Computed values

HSE06//r²SCAN+rVV10 run on OH-on-Ga, H-on-N terminated GaN(10-10) at one adsorbate per top atom, in-plane supercell area: 0.99 nm2 finished: E_HOMO of the slab's top half (vs. vacuum level) = -7.10 eV, conduction band minimum of the slab's upper half relative to vacuum = -3.27 eV
r²SCAN+rVV10 run on Br-covered 4H-SiC(11-20) (bare starting surface, 1.9 Br nm⁻²), in-plane supercell area: 1.07 nm2 (remark: this method missed its lab check on level shifts) finished: E_HOMO of the slab's top half (vs. vacuum level) = -5.64 eV, conduction band minimum of the slab's upper half relative to vacuum = -4.62 eV
r²SCAN+rVV10 run on hydroxylated α-Al2O3(1-102), with 4.1 terminal OH and 4.1 bridging OH per nm², after adsorbing 6.6 HF per nm², in-plane supercell area: 1.22 nm2 (remark: a rebuilt layer, which a real surface needn't reach; the starting surface has a lower form) finished: E_HOMO of the slab's top half (vs. vacuum level) = -6.71 eV, conduction band minimum of the slab's upper half relative to vacuum = -0.89 eV